Computed values

A Ga atom (neighbours O at 1.81, 1.85, 1.98 and 1.98 Å; nearest metal In at 2.90 Å; 4.48 Å from the defect) at an O vacancy holding one H (charge 0; as H on metal; the missing O was bonded to 1 In and 2 Ga; nearest metals Ga at 1.7 Å, Ga at 1.9 Å, Ga at 3.0 Å, Ga at 3.2 Å and In at 3.3 Å) in non-crystalline In-Ga oxide of metal composition In:Ga = 1:2 was studied in r2SCAN meta-GGA (remark: not checked against measurements; a learned potential made the glass; it may ionize in a larger cell; this method's Ga and In couplings were 30 to 70% too small in two measured radicals; the isotropic part lacks core polarization; this form is never the stable one in HSE06), where its A_iso(⁶⁹Ga) equals 1058 MHz, its gallium-69 principal hyperfine value of least magnitude equals 1015 MHz, its gallium-69 principal hyperfine parameter A of intermediate magnitude equals 1017 MHz and its principal ⁶⁹Ga hyperfine coupling constant of largest magnitude equals 1143 MHz.
A Ga atom (neighbours O at 1.87, 1.94, 1.98 and 2.08 Å; H at 1.65 Å; nearest metal Ga at 2.98 Å; 1.65 Å from the defect) at an O vacancy holding one H (charge 0; as H on metal; the missing O was bonded to 3 Ga; nearest metals Ga at 1.8 Å, Ga at 1.9 Å, Ga at 2.5 Å, Ga at 3.0 Å and Zn at 3.0 Å) in non-crystalline Ga-Zn oxide of metal composition Ga:Zn = 5:1 was studied in HSE06 on r²SCAN geometries (remark: not checked against measurements; a learned potential made the glass; this method's Ga and In couplings were 30 to 70% too small in two measured radicals; the isotropic part lacks core polarization; this form is never the stable one in HSE06), where its A_iso(⁶⁹Ga) equals 426 MHz, its gallium-69 principal hyperfine value of least magnitude equals 411 MHz, its gallium-69 principal hyperfine parameter A of intermediate magnitude equals 412 MHz and its principal ⁶⁹Ga hyperfine coupling constant of largest magnitude equals 456 MHz.
A Ga atom (neighbours O at 1.85, 1.91, 1.92, 1.93 and 2.11 Å; nearest metal Ga at 2.82 Å; 4.23 Å from the defect) at an O vacancy (charge +1; the missing O was bonded to 1 In and 2 Ga; nearest metals In at 2.1 Å, Ga at 2.2 Å, Ga at 2.4 Å, Ga at 2.8 Å and Ga at 2.8 Å) in amorphous In-Ga oxide (In:Ga = 1:5) was studied in r2SCAN meta-GGA (remark: not checked against measurements; a learned potential made the glass; this method's Ga and In couplings were 30 to 70% too small in two measured radicals; the isotropic part lacks core polarization; this form is never the stable one in HSE06), where its A_iso(⁶⁹Ga) equals 50.6 MHz, its gallium-69 principal hyperfine value of least magnitude equals 49.0 MHz, its gallium-69 principal hyperfine parameter A of intermediate magnitude equals 49.3 MHz and its principal ⁶⁹Ga hyperfine coupling constant of largest magnitude equals 53.4 MHz.
A Ga atom (neighbours O at 1.82, 1.83 and 1.92 Å; nearest metal Zn at 2.85 Å; 1.75 Å from the defect) with the most spin in its sphere at an O vacancy holding one H (charge 0; as H on metal; the missing O was bonded to 1 In, 1 Ga and 1 Zn; nearest metals In at 1.5 Å, Ga at 1.8 Å, Zn at 2.2 Å, Zn at 3.4 Å and Zn at 3.5 Å) in a-InGaZnO4 at a low density of 5.24 g/cm³ was studied in r2SCAN meta-GGA (remark: not checked against measurements; a learned potential made the glass; this method's Ga and In couplings were 30 to 70% too small in two measured radicals; the isotropic part lacks core polarization; this form is never the stable one in HSE06), where its A_iso(⁶⁹Ga) equals 1392 MHz, its gallium-69 principal hyperfine value of least magnitude equals 1339 MHz, its gallium-69 principal hyperfine parameter A of intermediate magnitude equals 1344 MHz and its principal ⁶⁹Ga hyperfine coupling constant of largest magnitude equals 1495 MHz.
A Ga atom (neighbours O at 1.80, 1.82, 1.83 and 1.85 Å; nearest metal Ga at 3.00 Å; 4.55 Å from the defect) at an O vacancy holding one H (charge 0; as H on metal; the missing O was bonded to 3 Ga; nearest metals Ga at 1.6 Å, Ga at 1.8 Å, Ga at 2.3 Å, Ga at 3.3 Å and Ga at 3.7 Å) in amorphous Ga2O3 was studied in LAK on r²SCAN geometries (remark: not checked against measurements; a learned potential made the glass; the isotropic part lacks core polarization; this form is never the stable one in HSE06), where its A_iso(⁶⁹Ga) equals 100 MHz, its gallium-69 principal hyperfine value of least magnitude equals 96.0 MHz, its gallium-69 principal hyperfine parameter A of intermediate magnitude equals 97.0 MHz and its principal ⁶⁹Ga hyperfine coupling constant of largest magnitude equals 108 MHz.
A Ga atom (neighbours O at 1.81, 1.83 and 1.83 Å; nearest metal Zn at 2.91 Å; 1.77 Å from the defect) with the most spin in its sphere at an O vacancy with one H 4.0 Å away (charge 0; as H on metal; the missing O was bonded to 2 In and 2 Zn; the metals nearest to the vacant site are Ga at 1.8 Å, In at 2.0 Å, Zn at 2.1 Å, Zn at 2.8 Å and Zn at 3.3 Å) in amorphous In-Ga-Zn oxide (In:Ga:Zn = 1:1:2) was studied in HSE06 on r²SCAN geometries (remark: not checked against measurements; a learned potential made the glass; this method's Ga and In couplings were 30 to 70% too small in two measured radicals; the isotropic part lacks core polarization; this form is never the stable one in HSE06), where its A_iso(⁶⁹Ga) equals 827 MHz, its gallium-69 principal hyperfine value of least magnitude equals 772 MHz, its gallium-69 principal hyperfine parameter A of intermediate magnitude equals 774 MHz and its principal ⁶⁹Ga hyperfine coupling constant of largest magnitude equals 936 MHz.